{"compound": "CsVNF3", "space_group": "R3m", "method": "r²SCAN", "formation energy [eV/atom]": -2.3}
{"compound": "LuCuTe2 (lutetium copper telluride)", "space_group": "P2_1/m", "method": "r²SCAN+rVV10", "formation energy [eV/atom]": -0.9}
{"compound": "W2AlB6", "space_group": "R-3m", "method": "r²SCAN", "density [g/cm³]": 9.54, "energy above competing phases [meV/atom]": 62, "cohesive energy [eV/atom]": 6.52, "states at Fermi level [per eV per atom]": 0.26}
{"compound": "ThSbTe", "space_group": "P4/nmm", "method": "phonons alone in r²SCAN, at 300 K", "mean free path of electrons at 300 K in r2SCAN [nm]": 7.1}
{"compound": "Mo-Cd-Zn compound MoCdZn8", "space_group": "P-3m1", "method": "r²SCAN", "density [g/cm³]": 8.14, "cohesive energy [eV/atom]": 1.80, "states at Fermi level [per eV per atom]": 0.252}
{"compound": "PbIn2S4 (lead indium sulfide)", "space_group": "Fd-3m", "method": "r²SCAN+rVV10", "density [g/cm³]": 5.19, "energy above competing phases [meV/atom]": 105, "cohesive energy [eV/atom]": 3.62, "experimental value": "PbIn2S4 (monoclinic): density = 5.5 g/cm³"}
{"compound": "Lu3AlO6 (lutetium aluminum oxide)", "space_group": "R-3", "method": "HSE", "calculated least direct gap [eV]": 6.31}
{"compound": "pyrochlore Lu2Sn2O7", "method": "r²SCAN", "electronic permittivity by r2SCAN": 4.07}
{"compound": "Re2TcB4C", "space_group": "P-6m2", "method": "DFT-LDA", "depth of absorption at 30.4 nm by TDDFT [nm]": 29.9, "depth of absorption at 58.4 nm by TDDFT [nm]": 5.1, "reflectance at 30.4 nm by TDDFT [%]": 0.74, "reflectance at 58.4 nm by TDDFT [%]": 43.2}
{"compound": "NaAg2CoF6 (sodium silver cobalt fluoride)", "space_group": "Fm-3m", "system": "temperature: 300", "method": "PET-OMat, anharmonic (SCPH), at 300 K (on a structure that the potential relaxed and DFT didn't)", "volume at 300 K by SCPH in a learned potential [Å³ per atom]": 13.84}
{"compound": "Th-Cd compound ThCd3", "space_group": "P6_3/mmc", "method": "r²SCAN", "phonon-limited resistivity at 300 K along the best direction [μΩ cm]": 39.78}
{"compound": "Sr3SiI2", "space_group": "Immm", "method": "r²SCAN+rVV10 with independent particles and r²SCAN+rVV10's gap", "electronic permittivity by independent particles": 9.43, "spread of the onset of absorption between polarisations [eV]": 0.52}
{"compound": "Ti-Mn-Be compound Ti2MnBe", "space_group": "Fm-3m", "method": "r²SCAN", "density [g/cm³]": 5.13, "energy above competing phases [meV/atom]": 22, "cohesive energy [eV/atom]": 4.23, "states at Fermi level [per eV per atom]": 0.49}
{"compound": "La-Yb compound La3Yb", "space_group": "I4/mmm", "method": "r²SCAN", "density [g/cm³]": 6.66, "cohesive energy [eV/atom]": 3.43, "states at Fermi level [per eV per atom]": 1.55}
{"compound": "Na3LiTi2O6", "space_group": "P3112", "method": "HSE", "calculated band gap [eV]": 5.0}
{"compound": "Li-Pb compound Li3Pb", "space_group": "Fm-3m", "method": "r²SCAN", "density [g/cm³]": 5.12, "cohesive energy [eV/atom]": 2.27, "states at Fermi level [per eV per atom]": 0.313, "experimental value": "density = 5.06 g/cm³ (β-Li3Bi type, X-ray density, X-ray diffraction)"}